First-principles data

Task: estimate the HSE06 hybrid DFT result for the cadmium tin zinc telluride CdSnZn2Te4 (I-4) (+1.5% strain along the [001] axis, no transverse cell relaxation) (remark: without LO-TO splitting).
Answer: ω_max(Γ) 162 1/cm

Task: estimate the r²SCAN-L result for Sn2PbSiO8 (Cmm2).
Answer: computed E_gap 0.70 eV

Q: What does DD-PBE0 give for the silver rhodium sulfide AgRhS2 (R3m)?
A: The computed minimum direct band gap is 1.047 eV.

Q: What does DFT (PBEsol) give for the Pd-Au-Cu-Sn compound Pd4AuCuSn2 (Amm2)?
A: The minimum optical phonon frequency ω_min at the Γ point (imaginary modes negative) is 43.81 1/cm, the electron-phonon interaction constant lambda is 0.365 and the electronic mean free path at T = 300 K is 8.237 nm.

Q: What does r²SCAN+D3(BJ) give for SrZnAsI (R-3m) (fixed CaZnAsI cell)?
A: The minimum optical phonon frequency ω_min at the Γ point (imaginary modes negative) is 30.69 1/cm.

Task: estimate the vdW-DF-C09 result for LaC3O6H3 (R3m) (on the lattice of LuC3O6H3).
Answer: computed minimum direct band gap 3.716 eV

Task: estimate the BEEF-vdW result for Ag2ZnSnSe3S (Cm).
Answer: formation energy per atom -0.37 eV per atom

Q: What does HISS give for Hf4TaW3Si4 (I-42m) (-0.75% biaxial strain in the (001) plane)?
A: The volume is 16.7 Å³/atom.

Task: estimate the r2SCAN meta-GGA result for RbSrCO3F (P-6m2).
Answer: minimum optical phonon frequency ω_min at the Γ point (imaginary modes negative) 90.24 1/cm, ε∞ (isotropic average) 2.311, n_avg (long-wavelength limit, mean over directions) 1.520 and birefringence n∥ − n⊥ relative to the optic axis -0.104

Q: What does HSE06 hybrid DFT give for SiGe4C (P3m1)?
A: The bulk modulus B0 is 93 GPa.

Task: estimate the r2SCAN meta-GGA result for AlGaAsSb (Cc).
Answer: hole effective mass mh* harmonically averaged over directions 0.178 m₀, Γ-point frequency of the computational cell's topmost phonon branch 346.4 1/cm and ΔE_mix vs. I-42d Al2AsSb and I-42d Ga2AsSb 3.914 meV/atom

Q: What does r2SCAN meta-GGA give for the Ta-W compound Ta3W (Immm)?
A: The electron-phonon interaction constant lambda is 0.536 and the electronic mean free path at T = 300 K is 6.389 nm.

Q: What does PET-OMat-S (machine-learned potential) give for the lanthanum zinc germanide La3Zn2Ge (Cmmm)?
A: The formation energy per atom is -0.47 eV per atom.

Q: What does r²SCAN+D4 give for 3R-CuAlO2 (+1.6% strain along the [11-20] axis, no transverse cell relaxation)?
A: The energy relative to the unstrained structure is 2.458 meV/atom and the stress along the uniaxial loading direction (positive for tension) is 4.926 GPa.

Task: estimate the r2SCAN meta-GGA result for CdHOBr (P63mc) ((0001) plane strained biaxially by +3%).
Answer: computed minimum direct band gap 2.233 eV

Task: estimate the rigid-ion Morse (force field) result for the strontium scandium oxide Sr3Sc4O9 (R-3).
Answer: minimum optical phonon frequency ω_min at the Γ point (imaginary modes negative) -128.6 1/cm

Task: estimate the HSE06 hybrid DFT result for the strontium ruthenium aluminum oxide Sr2RuAlO6 (Fm-3m) (+1.5% biaxial strain in (001), no Poisson relaxation) (remark: not the ground state).
Answer: largest single-site spin moment (m_max) 1.794 μB, energy relative to the unstrained structure 6.595 meV/atom and average in-plane stress (σxx + σyy)/2 (tensile > 0) 5.964 GPa

Task: estimate the DFT (PBEsol) result for the silver gallium aluminum selenide Ag2GaAlSe4 (I-42m).
Answer: minimum optical phonon frequency ω_min at the Γ point (imaginary modes negative) 39.50 1/cm

Task: estimate the DFT-LDA result for InGa3Sb3As (Cm).
Answer: computed E_gap 0.00 eV

Task: estimate the PET-OMAD-S (machine-learned potential) result for the cadmium scandium gold silicide CdScAu2Si2 (P-6m2).
Answer: bulk modulus B0 107 GPa

Task: estimate the HSEsol result for the copper vanadium oxide CuV2O6 (P-1) (+1% uniaxial deformation along [001]).
Answer: computed E_gap 3.39 eV

Task: estimate the r2SCAN meta-GGA result for YAgZnAl2 (I4mm).
Answer: electronic density of states near the Fermi level (within about 0.2 eV) 0.368 states/eV per atom, unscreened plasma energy averaged over polarisation directions 5.482 eV, ab-plane unscreened plasma frequency 5.586 eV, Drude plasma energy ħω_p along the c axis 5.268 eV, orientation-averaged ρλ product 13.38 10⁻¹⁶ Ω m² and ab-plane ρ × λ 13.00 10⁻¹⁶ Ω m²

Q: What does HSE06 hybrid DFT give for the Ru-Pd compound RuPd3 (Pm-3m)?
A: The electronic density of states near the Fermi level (within about 0.2 eV) is 0.829 states/eV per atom, the Fermi velocity averaged over the Fermi surface is 5.252 10⁵ m/s, the isotropic shear modulus μ (Hill approximation) is 97.23 GPa, the Hill-averaged Young's modulus is 253.6 GPa, the elastic constant C11 is 304.6 GPa and the elastic constant C12 is 171.2 GPa.

Q: What does HSE12 give for the Ca-La-Cu compound CaLaCu (Cmcm)?
A: The volume is 31.7 Å³/atom.

Task: estimate the MACE-MPA-0 (machine-learned potential) result for Ge5SnS5Te (P3m1) (remark: doubtful: it relaxed to a cell whose proportions differ from the given one's by over 8%; without LO-TO splitting).
Answer: ω_max(Γ) 289 1/cm

Q: What does HSE06 hybrid DFT give for CaGeO3 perovskite (Pnma) (+0.5% uniaxial deformation along [001])?
A: The computed E_gap is 3.90 eV.

Task: estimate the HSE06+D3(BJ) result for Bi3S3O2 (I4/mmm) ((001) plane strained biaxially by +1.6%) (remark: without LO-TO splitting).
Answer: ω_max(Γ) 555 1/cm

Q: What does GLLB-SC give for the potassium silver vanadium oxide KAg2VO4 (I-42m) (2.5 GPa)?
A: The computed minimum direct band gap is 2.303 eV.

Q: What does r²SCAN+rVV10 give for PbB2S3F2 (P31m)?
A: The crystal density is 4.537 g/cm3, the average nearest-neighbor distance ⟨dNN⟩ is 1.773 Å, the lattice constant a is 5.587 Å, the c lattice constant is 4.915 Å and the mean nearest-neighbour (NN) distance of sulfur for a coordination number of 2 is 1.944 Å.

Task: estimate the r2SCAN meta-GGA result for the Mg-Y-Zn compound MgYZn4 (Immm).
Answer: volume 18.5 Å³/atom

Task: estimate the DFT (PBEsol) result for the Co-W compound CoW (Pm-3m) (remark: not the ground state; doubtful).
Answer: Fermi velocity averaged over the Fermi surface 2.819 10⁵ m/s

Q: What does MACE-MPA-0 (machine-learned potential) give for the La-Fe-Bi compound La3FeBi (R3m) ((0001) plane strained biaxially by -2%)?
A: The energy relative to the unstrained structure is 7.346 meV/atom and the average in-plane stress (σxx + σyy)/2 (tensile > 0) is -2.014 GPa.